Simulation summary

* CuPS4 (C2/c, No. 15): r²SCAN electronic permittivity by r2SCAN 6.42